With DFT-r2SCAN, we obtain for ordered Ba0.5Ca0.5LiP (No. 164) a calculated electronic band gap of 1.1 eV. With DFT-r2SCAN, we obtain for YCo2P2 (No. 139) (-1.6% biaxial strain parallel to (100)) an electronic density of states near the Fermi level (within about 0.2 eV) of 0.312 states/eV per atom, a spin polarization near the Fermi level of 4.13 %, a largest local magnetic moment (spin contribution) of 0.841 μB, a strain energy per atom of 7.681 meV atom⁻¹ and an average in-plane normal stress (+ tensile, − compressive) of -5.773 GPa. With HSE06+BSE, we obtain for MgSe (No. 160) (uniaxial strain ∥ [1-100]: +1.6%) a n_BSE(589 nm) of 2.407. When unstrained MgSe (rock salt, Fm-3m) is measured, the refractive index is 2.44 (at 589 nm). Calculations on ordered K1.5Rb0.5InSb (No. 6) with DFT-r2SCAN yield a wavenumber of the lowest-lying optical phonon at the Brillouin zone centre (negative if imaginary) of 25.07 cm-1. Calculations on MoPAs (No. 12) with r2SCAN+SOC yield an electronic density of states near the Fermi level (within about 0.2 eV) of 0.229 states/eV per atom. With DFT-r2SCAN, we obtain for BaAuZn2 (No. 166) a wavenumber of the lowest-lying optical phonon at the Brillouin zone centre (negative if imaginary) of 27.21 cm-1. With DFT-PBEsol, we obtain for K5AuCl4 (C2/m) (remark: doubtful) a conduction-band effective mass of 0.84 m₀. Calculations on ordered Ga0.25Al0.75N (No. 156) with PET-OMat-S (machine-learned potential) yield an average volume per atom of 11 Å^3/atom. Calculations on K4H2ClBr (No. 10) with evGW0@r2SCAN yield a calculated electronic band gap of 6.7 eV. Calculations on V5Pd (No. 65) with DFT-r2SCAN yield a unit-cell edge length a of 4.376 Å, a cell parameter along the b axis of 12.28 Å, a cell length c of 3.000 Å, a ρ of 7.442 g/cm^3, a nearest-neighbor distance averaged over all atoms of 2.498 Å and a minimum first-shell coordination distance d_min of Pd of 2.638 Å. With DFT-r2SCAN, we obtain for Ti2GaN (No. 160) a ρ of 5.771 g/cm^3, a nearest-neighbor distance averaged over all atoms of 2.249 Å, a unit-cell edge length a of 2.985 Å, a cell length c of 20.08 Å and a shortest interatomic distance involving Ga of 2.773 Å. Experimentally, Ti2GaN (hexagonal, P63/mmc) has a density of 5.73 g/cm³ (calculated from lattice parameters). Calculations on Au2Cu3 (No. 139) with DFT-HSE06 yield an electronic density of states near the Fermi level (within about 0.2 eV) of 0.229 states/eV per atom.